Simulation summary

crystal	system	theory	remark	standard deviation of the site-dependent formation energy for the charge state q = -1 [eV]
substitutional F at the O site in low-density amorphous InGaZnO₄ (ρ = 5.53 g/cm³)	Fermi level at the conduction band minimum, against ½F2 and ½O2	DD-PBE0	a learned potential made the glass; not checked against measurements; some of its traps are shallow in r2SCAN, and may ionise in a larger cell	0.52